Calculated properties

RuCoPtIr (P4mm), on the lattice of RuCoPtNi / DFT-PBEsol / mean NN distance: 2.518 Å / average Ir-site bond length (12 nearest neighbors): 2.641 Å